With r2SCAN meta-GGA, we obtain for C on O's site next to F on O's site in monoclinic HfO2 (P21/c) (in its lowest form at each charge) (remark: the pair may not be bound; not checked against measurements) a charge-state +4 relaxation volume, Fermi level pinned to the valence band edge of -0.4 Å3 and a relaxation volume in charge state +4 with the Fermi level at the conduction band minimum of 3.0 Å3. Calculations on a substitutional zinc impurity in diamond cubic Si (Fd-3m, cubic) (global-minimum configuration found for each charge state) with r2SCAN meta-GGA (remark: the spin is unsure) yield a relaxation volume in charge state 0 of 2.1 Å3, a dE_f/dε for biaxial strain in the (001) plane, tension positive, q = 0 of -16 meV/%, a strain derivative of the defect formation energy for uniaxial stress along [110] (tensile strain positive), charge state 0, minimum over defect orientations of -21 meV/% and a strain derivative of the defect formation energy for uniaxial stress along [110] (tensile strain positive), charge state 0, maximum over defect orientations of 6 meV/%. Calculations on a native silicon interstitial in 3C-SiC (global-minimum configuration found for each charge state) with r2SCAN meta-GGA (remark: the spin is unsure; not checked against measurements) yield a charge-state +2 relaxation volume, Fermi level pinned to the valence band edge of 8.8 Å3, a relaxation volume in charge state +2 with the Fermi level at the conduction band minimum of 7.9 Å3, a ∂E^f/∂ε_biax, (001) plane, tensile ε > 0, q = +2, EF = VBM of -168 meV/%, a rate of change of the formation energy with uniaxial-stress tensile strain along [110], q = +2, Fermi energy at the valence band edge, lowest value over orientations of -95 meV/% and a maximum strain derivative of the defect formation energy over orientations, uniaxial tension along [110], charge state +2, Fermi level at the VBM of -83 meV/%.